DFT (r2SCAN) run on tetragonal Ca5Mg4Ge4 [I4/m, tetragonal] finished: ΔEf = -0.6 eV per atom
DFT (r2SCAN) run on rhombohedral Li8Ti12B32F [R3m, rhombohedral] finished: total magnetic moment per atom = 0.0 Bohr magnetons per atom